Computed values

crystal & system & functional & remark & ¹⁷O quadrupole coupling constant (C_Q) [MHz] \\
\hline
low-density non-crystalline InGaZnO$_{4}$ (mass density 5.53 g/cm³) & O atom (bonded to 1 In, 1 Ga and 1 Zn; 3.77 Å from the defect) at an O vacancy holding one H (charge -1; as H on metal; the missing O was bonded to 2 In, 1 Ga and 1 Zn; nearest metals Zn at 1.9 Å, Ga at 2.0 Å, In at 2.6 Å, In at 2.8 Å and Ga at 3.2 Å) & LAK on r2SCAN geometries & such values missed their lab check; a learned potential made the glass; metals trap two of the electrons, and in HSE06 such forms are almost never as stable as charge +1 & 5.32 \\